Calculated properties

Calculations on a Ge dangling bond (backed by two Si and one Ge) with added OH near the interface of SiO2 on relaxed Si0.5Ge0.5(001) (located in Si0.5Ge0.5, interface 2 at a distance of 0.5 Å) with DFT-r2SCAN (remark: one site in one model; a metastable level in HSE06; a lower structure may be missing; the passivant doesn't stay bonded at the defect; the defect moves or rebonds away from this site; its rebonding leaves an atom further out short of a bond; its depth differs with its charge; the same calculation in HSE06 missed its lab check) yield an energy of the -1/-2 transition level relative to the valence-band edge of Si0.5Ge0.5 of 0.58 eV.